DFT results

1. PbZnSeTe in P3m1: PET-OMat-S+D3(BJ) (machine-learned potential) bulk modulus K 27 GPa
2. rubidium scandium thallium chloride RbScTl₂Cl₆ in R3: MACE-MPA-0 (machine-learned potential) bulk modulus K 13 GPa
3. In4SiGeS10 in P1: PET-OMat-S (machine-learned potential) bulk modulus K 17 GPa
4. ordered W₀.₅Mo₀.₅Ru₃ in P-3m1: PBEsol bulk modulus K 335 GPa
5. TaSnSe2 in P-6m2: MACE-MPA-0 (machine-learned potential) bulk modulus K 59 GPa
6. ordered TaPtSi₀.₇₅Ge₀.₂₅ in Cm: r2SCAN bulk modulus K 205 GPa
7. Cr3Si-type Ti₃Pt: HSE03 bulk modulus K 174 GPa
8. Au₂Ag₈Zn intermetallic in C2/m: PET-MAD-S 1.6 (machine-learned potential) bulk modulus K 91 GPa
9. barium scandium titanium oxide Ba₃ScTi₂O₉ in P-3m1: PBEsol bulk modulus K 155 GPa
10. ordered W₀.₅Mo₀.₅STe in Pm: PET-OMat-S+D3(BJ) (machine-learned potential) bulk modulus K 68 GPa
11. Ag₅Cu₄ intermetallic in P-3m1: EAM (force field) bulk modulus K 131 GPa
12. Zr2Ag2InSn3 in Fmmm: PBEsol bulk modulus K 99 GPa
13. AgGa₂Al₃ intermetallic in C2/m: PET-OMAD-S (machine-learned potential) bulk modulus K 75 GPa
14. barium palladium phosphide BaPdP in I4₁md: MACE-MPA-0 (machine-learned potential) bulk modulus K 63 GPa
15. hafnium zirconium nitride HfZrN in P3m1: PET-OMat-S (machine-learned potential) bulk modulus K 152 GPa
16. Cu₂InSn intermetallic in Pmc2₁: PBEsol bulk modulus K 90 GPa
17. hawleyite (cadmium sulfide): PBEsol+D3(BJ) bulk modulus K 67 GPa [observed: CdS (wurtzite, P63mc): bulk modulus = 62.7 GPa]
18. AuInBi intermetallic in P6₃mc: PBEsol bulk modulus K 65 GPa
19. ordered Mg₀.₅Zn₀.₅WN₂ in Imm2: PET-OMAD-S (machine-learned potential) bulk modulus K 260 GPa
20. Mn₆CN₂ in P-31m: r2SCAN (remark: doubtful) bulk modulus K 176 GPa
21. Ti8Al2C3N3 in P-3m1: HSE06 bulk modulus K 203 GPa
22. Ba₂AgHg₃Ga₆ intermetallic in P-6m2: PBEsol bulk modulus K 52 GPa
23. scandium aluminum nitride Sc₆AlN₇ in C2/m: SevenNet-l3i5+D3(BJ) (machine-learned potential) bulk modulus K 216 GPa
24. La₅NS₄ in I4/mmm: PET-OMat-S (machine-learned potential) bulk modulus K 78 GPa
25. ordered Cd₀.₅Zn₀.₅S₀.₇₅Te₀.₂₅ in R3m: Stillinger-Weber (force field) bulk modulus K 84 GPa
26. MgCdTe2 in Cm: PBEsol bulk modulus K 39 GPa
27. barium copper gallium germanide Ba₂CuGa₃Ge₄ in P-4m2: PBEsol bulk modulus K 61 GPa
28. RhNi4 in I4/mmm: r2SCAN (remark: doubtful) bulk modulus K 222 GPa
29. barium calcium zinc phosphide BaCaZnP₂ in Cmc2₁: PBEsol bulk modulus K 53 GPa
30. Sc₂HfIn₃ intermetallic in P4/mmm: PBEsol bulk modulus K 84 GPa
31. tantalum niobium vanadium nitride TaNbVN₃ in P3m1: PET-OMAD-S (machine-learned potential) bulk modulus K 310 GPa
32. NbFeIrAl intermetallic in F-43m: PET-OMat-S (machine-learned potential) bulk modulus K 219 GPa